DFT results

* Br6 K1 Na1 Te1 (P312): PBEsol shear modulus (Hill average) 3.23 GPa, Young's modulus (Hill average) 8.70 GPa, elastic constant C11 17.00 GPa, elastic constant C12 10.60 GPa, elastic constant C13 6.74 GPa